We ran r2SCAN+rVV10 on HgSrTl4S4 in No. 166 and found that its mass per unit volume is 7.47 g cm⁻³ and its E_coh is 3.19 eV per atom.
When NaRbTe in No. 129 is calculated with r2SCAN+rVV10, the mass per unit volume is 3.57 g cm⁻³, the energy relative to competing phases is -47 meV per atom and the E_coh is 2.70 eV per atom.
We ran r2SCAN+rVV10 on Sr3AsN in No. 63 and found that its mass per unit volume is 4.47 g cm⁻³, its energy relative to competing phases is 123 meV per atom and its E_coh is 3.75 eV per atom.
We ran rev-vdW-DF2 on TlF in No. 215 and found that its mass per unit volume is 8.41 g cm⁻³. Experiment gives TlF (Pbcm) a density of 8.36 g/cm³ (293 K).
When Ti5Na2O11 in No. 12 is calculated with DFT (PBEsol), the mass per unit volume is 3.59 g cm⁻³.
When Sn4ZrPb2F16 in No. 15 is calculated with r2SCAN+rVV10, the mass per unit volume is 5.83 g cm⁻³, the energy relative to competing phases is 11 meV per atom and the E_coh is 4.59 eV per atom.
We ran r2SCAN meta-GGA on Ga2Ca3N4 in No. 15 and found that its mass per unit volume is 4.27 g cm⁻³, its energy relative to competing phases is -36 meV per atom and its E_coh is 4.39 eV per atom. Experimentally, it has a density of 4.211 g/cm³ (α, monoclinic, X-ray density).
When ZnPt5As in No. 123 is calculated with r2SCAN meta-GGA, the mass per unit volume is 16.90 g cm⁻³, the energy relative to competing phases is -3 meV per atom, the E_coh is 5.03 eV per atom and the density of states at the Fermi level is 0.46 per eV per atom.